CaPbSn2Cl8 [P-1]; r²SCAN+rVV10 shifted to the HSE06 gap; lowest photon energy with direct absorption coefficient α$_{dir}$ ≥ 1 μm⁻¹: 4.18 eV; theoretical absorption edge offset above E$_{g}$: 0.12 eV; lowest photon energy with direct absorption coefficient α$_{dir}$ ≥ 10 μm⁻¹: 4.26 eV; direct absorption coefficient at 589 nm: 0.00 per μm; theoretical maximum power conversion efficiency of a 0.5 μm thick solar cell from direct absorption: 0.0 %
scheelite-type AsO$_{4}$Y; r²SCAN shifted to the HSE06 gap; lowest photon energy with direct absorption coefficient α$_{dir}$ ≥ 1 μm⁻¹: 6.17 eV; theoretical absorption edge offset above E$_{g}$: 0.03 eV; lowest photon energy with direct absorption coefficient α$_{dir}$ ≥ 10 μm⁻¹: 6.60 eV; direct absorption coefficient at 589 nm: 0.00 per μm; theoretical maximum power conversion efficiency of a 0.5 μm thick solar cell from direct absorption: 0.0 %
trigonal F$_{4}$NaTl [P3$_{1}$21]; r²SCAN shifted to the HSE06 gap; lowest photon energy with direct absorption coefficient α$_{dir}$ ≥ 1 μm⁻¹: 4.73 eV; theoretical absorption edge offset above E$_{g}$: 0.49 eV; lowest photon energy with direct absorption coefficient α$_{dir}$ ≥ 10 μm⁻¹: 5.13 eV; direct absorption coefficient at 589 nm: 0.00 per μm; theoretical maximum power conversion efficiency of a 0.5 μm thick solar cell from direct absorption: 0.0 %
orthorhombic FrK$_{3}$S$_{2}$ [Pmc2$_{1}$]; r²SCAN+rVV10 shifted to the HSE06 gap; lowest photon energy with direct absorption coefficient α$_{dir}$ ≥ 1 μm⁻¹: 3.38 eV; theoretical absorption edge offset above E$_{g}$: 0.28 eV; lowest photon energy with direct absorption coefficient α$_{dir}$ ≥ 10 μm⁻¹: 4.24 eV; direct absorption coefficient at 589 nm: 0.00 per μm; theoretical maximum power conversion efficiency of a 0.5 μm thick solar cell from direct absorption: 1.8 %
C12H12N2O2S2Zn [Fdd2]; r²SCAN+rVV10 shifted to the HSE06 gap; lowest photon energy with direct absorption coefficient α$_{dir}$ ≥ 1 μm⁻¹: 3.09 eV; theoretical absorption edge offset above E$_{g}$: 0.00 eV; lowest photon energy with direct absorption coefficient α$_{dir}$ ≥ 10 μm⁻¹: 3.17 eV; direct absorption coefficient at 589 nm: 0.00 per μm; theoretical maximum power conversion efficiency of a 0.5 μm thick solar cell from direct absorption: 3.6 %
trigonal BaCl$_{6}$CsPu [P-31c]; r²SCAN+rVV10 shifted to the HSE06 gap; lowest photon energy with direct absorption coefficient α$_{dir}$ ≥ 1 μm⁻¹: 6.06 eV; theoretical absorption edge offset above E$_{g}$: 2.35 eV; lowest photon energy with direct absorption coefficient α$_{dir}$ ≥ 10 μm⁻¹: 6.33 eV; direct absorption coefficient at 589 nm: 0.00 per μm; theoretical maximum power conversion efficiency of a 0.5 μm thick solar cell from direct absorption: 0.0 %
rhombohedral (CH$_{6}$N$_{3}$)(BF$_{4}$) [R3m]; r²SCAN+rVV10 shifted to the HSE06 gap; lowest photon energy with direct absorption coefficient α$_{dir}$ ≥ 1 μm⁻¹: 7.40 eV; theoretical absorption edge offset above E$_{g}$: 0.05 eV; lowest photon energy with direct absorption coefficient α$_{dir}$ ≥ 10 μm⁻¹: 7.41 eV; direct absorption coefficient at 589 nm: 0.00 per μm; theoretical maximum power conversion efficiency of a 0.5 μm thick solar cell from direct absorption: 0.0 %
rhombohedral C$_{3}$H$_{12}$BN [R3m]; r²SCAN+rVV10 shifted to the HSE06 gap; lowest photon energy with direct absorption coefficient α$_{dir}$ ≥ 1 μm⁻¹: 8.09 eV; theoretical absorption edge offset above E$_{g}$: 0.10 eV; lowest photon energy with direct absorption coefficient α$_{dir}$ ≥ 10 μm⁻¹: 8.14 eV; direct absorption coefficient at 589 nm: 0.00 per μm; theoretical maximum power conversion efficiency of a 0.5 μm thick solar cell from direct absorption: 0.0 %
orthorhombic MgO$_{4}$PRb [Pna2$_{1}$]; r²SCAN shifted to the HSE06 gap; lowest photon energy with direct absorption coefficient α$_{dir}$ ≥ 1 μm⁻¹: 7.77 eV; theoretical absorption edge offset above E$_{g}$: 1.48 eV; lowest photon energy with direct absorption coefficient α$_{dir}$ ≥ 10 μm⁻¹: 8.30 eV; direct absorption coefficient at 589 nm: 0.00 per μm; theoretical maximum power conversion efficiency of a 0.5 μm thick solar cell from direct absorption: 0.0 %
orthorhombic C$_{5}$H$_{8}$N$_{2}$O$_{2}$ [Pnma]; r²SCAN+rVV10 shifted to the HSE06 gap; lowest photon energy with direct absorption coefficient α$_{dir}$ ≥ 1 μm⁻¹: 3.82 eV; theoretical absorption edge offset above E$_{g}$: 0.03 eV; lowest photon energy with direct absorption coefficient α$_{dir}$ ≥ 10 μm⁻¹: 3.84 eV; direct absorption coefficient at 589 nm: 0.00 per μm; theoretical maximum power conversion efficiency of a 0.5 μm thick solar cell from direct absorption: 0.2 %
orthorhombic Cd$_{2}$ClF$_{3}$ [Cmcm]; r²SCAN shifted to the HSE06 gap; lowest photon energy with direct absorption coefficient α$_{dir}$ ≥ 1 μm⁻¹: 4.95 eV; theoretical absorption edge offset above E$_{g}$: 0.61 eV; lowest photon energy with direct absorption coefficient α$_{dir}$ ≥ 10 μm⁻¹: 5.79 eV; direct absorption coefficient at 589 nm: 0.00 per μm; theoretical maximum power conversion efficiency of a 0.5 μm thick solar cell from direct absorption: 0.0 %
Li2SrMnCl6 [R3]; r²SCAN+U shifted to the HSE06 gap; lowest photon energy with direct absorption coefficient α$_{dir}$ ≥ 1 μm⁻¹: 6.42 eV; theoretical absorption edge offset above E$_{g}$: 0.59 eV; lowest photon energy with direct absorption coefficient α$_{dir}$ ≥ 10 μm⁻¹: 6.57 eV; direct absorption coefficient at 589 nm: 0.00 per μm; theoretical maximum power conversion efficiency of a 0.5 μm thick solar cell from direct absorption: 0.0 %
Fr2(NH3)H2 [Cm]; r²SCAN shifted to the HSE06 gap; lowest photon energy with direct absorption coefficient α$_{dir}$ ≥ 1 μm⁻¹: 3.60 eV; theoretical absorption edge offset above E$_{g}$: 0.03 eV; lowest photon energy with direct absorption coefficient α$_{dir}$ ≥ 10 μm⁻¹: 4.09 eV; direct absorption coefficient at 589 nm: 0.00 per μm; theoretical maximum power conversion efficiency of a 0.5 μm thick solar cell from direct absorption: 0.8 %
triclinic C$_{9}$H$_{11}$ClFNPd [P-1]; r²SCAN+rVV10 shifted to the HSE06 gap; lowest photon energy with direct absorption coefficient α$_{dir}$ ≥ 1 μm⁻¹: 4.29 eV; theoretical absorption edge offset above E$_{g}$: 0.10 eV; lowest photon energy with direct absorption coefficient α$_{dir}$ ≥ 10 μm⁻¹: 4.95 eV; direct absorption coefficient at 589 nm: 0.00 per μm; theoretical maximum power conversion efficiency of a 0.5 μm thick solar cell from direct absorption: 0.0 %
rhombohedral C$_{4}$CaCd$_{3}$O$_{12}$ [R32]; r²SCAN shifted to the HSE06 gap; lowest photon energy with direct absorption coefficient α$_{dir}$ ≥ 1 μm⁻¹: 6.05 eV; theoretical absorption edge offset above E$_{g}$: 0.99 eV; lowest photon energy with direct absorption coefficient α$_{dir}$ ≥ 10 μm⁻¹: 6.93 eV; direct absorption coefficient at 589 nm: 0.00 per μm; theoretical maximum power conversion efficiency of a 0.5 μm thick solar cell from direct absorption: 0.0 %
triclinic Li$_{4}$O$_{5}$Po [P-1]; r²SCAN shifted to the HSE06 gap; lowest photon energy with direct absorption coefficient α$_{dir}$ ≥ 1 μm⁻¹: 3.26 eV; theoretical absorption edge offset above E$_{g}$: 0.26 eV; lowest photon energy with direct absorption coefficient α$_{dir}$ ≥ 10 μm⁻¹: 3.54 eV; direct absorption coefficient at 589 nm: 0.00 per μm; theoretical maximum power conversion efficiency of a 0.5 μm thick solar cell from direct absorption: 2.3 %
rhombohedral FrIO$_{6}$Sr$_{2}$ [R3]; r²SCAN shifted to the HSE06 gap; lowest photon energy with direct absorption coefficient α$_{dir}$ ≥ 1 μm⁻¹: 4.78 eV; theoretical absorption edge offset above E$_{g}$: 0.55 eV; lowest photon energy with direct absorption coefficient α$_{dir}$ ≥ 10 μm⁻¹: 5.55 eV; direct absorption coefficient at 589 nm: 0.00 per μm; theoretical maximum power conversion efficiency of a 0.5 μm thick solar cell from direct absorption: 0.0 %
CsSmS2 [P63/mmc]; r²SCAN+rVV10 shifted to the HSE06 gap (remark: 4f levels left out); lowest photon energy with direct absorption coefficient α$_{dir}$ ≥ 1 μm⁻¹: 3.57 eV; theoretical absorption edge offset above E$_{g}$: 0.52 eV; lowest photon energy with direct absorption coefficient α$_{dir}$ ≥ 10 μm⁻¹: 3.76 eV; direct absorption coefficient at 589 nm: 0.00 per μm; theoretical maximum power conversion efficiency of a 0.5 μm thick solar cell from direct absorption: 0.8 %
C7H12AgBrN2O7S [P-1]; r²SCAN+rVV10 shifted to the HSE06 gap; lowest photon energy with direct absorption coefficient α$_{dir}$ ≥ 1 μm⁻¹: 4.08 eV; theoretical absorption edge offset above E$_{g}$: 0.44 eV; lowest photon energy with direct absorption coefficient α$_{dir}$ ≥ 10 μm⁻¹: 4.32 eV; direct absorption coefficient at 589 nm: 0.00 per μm; theoretical maximum power conversion efficiency of a 0.5 μm thick solar cell from direct absorption: 0.3 %
monoclinic O$_{4}$RaSr [C2/m]; r²SCAN shifted to the HSE06 gap; lowest photon energy with direct absorption coefficient α$_{dir}$ ≥ 1 μm⁻¹: 4.85 eV; theoretical absorption edge offset above E$_{g}$: 0.38 eV; lowest photon energy with direct absorption coefficient α$_{dir}$ ≥ 10 μm⁻¹: 5.23 eV; direct absorption coefficient at 589 nm: 0.00 per μm; theoretical maximum power conversion efficiency of a 0.5 μm thick solar cell from direct absorption: 0.0 %
RhLiRb2F6 [R-3m, rhombohedral]; r²SCAN shifted to the HSE06 gap; lowest photon energy with direct absorption coefficient α$_{dir}$ ≥ 1 μm⁻¹: 4.53 eV; theoretical absorption edge offset above E$_{g}$: 0.04 eV; lowest photon energy with direct absorption coefficient α$_{dir}$ ≥ 10 μm⁻¹: 7.70 eV; direct absorption coefficient at 589 nm: 0.00 per μm; theoretical maximum power conversion efficiency of a 0.5 μm thick solar cell from direct absorption: 0.0 %
rhombohedral B$_{6}$CdHfO$_{18}$Sr$_{6}$ [R-3]; r²SCAN shifted to the HSE06 gap; lowest photon energy with direct absorption coefficient α$_{dir}$ ≥ 1 μm⁻¹: 6.59 eV; theoretical absorption edge offset above E$_{g}$: 0.58 eV; lowest photon energy with direct absorption coefficient α$_{dir}$ ≥ 10 μm⁻¹: 6.78 eV; direct absorption coefficient at 589 nm: 0.00 per μm; theoretical maximum power conversion efficiency of a 0.5 μm thick solar cell from direct absorption: 0.0 %
trigonal Br$_{6}$HoRbSr [P-31c]; r²SCAN+rVV10 shifted to the HSE06 gap (remark: 4f levels left out); lowest photon energy with direct absorption coefficient α$_{dir}$ ≥ 1 μm⁻¹: 5.97 eV; theoretical absorption edge offset above E$_{g}$: 0.05 eV; lowest photon energy with direct absorption coefficient α$_{dir}$ ≥ 10 μm⁻¹: 6.04 eV; direct absorption coefficient at 589 nm: 0.00 per μm; theoretical maximum power conversion efficiency of a 0.5 μm thick solar cell from direct absorption: 0.0 %
orthorhombic CsO$_{6}$SbTe [Imma]; r²SCAN shifted to the HSE06 gap; lowest photon energy with direct absorption coefficient α$_{dir}$ ≥ 1 μm⁻¹: 3.55 eV; theoretical absorption edge offset above E$_{g}$: 0.93 eV; lowest photon energy with direct absorption coefficient α$_{dir}$ ≥ 10 μm⁻¹: 4.63 eV; direct absorption coefficient at 589 nm: 0.00 per μm; theoretical maximum power conversion efficiency of a 0.5 μm thick solar cell from direct absorption: 0.9 %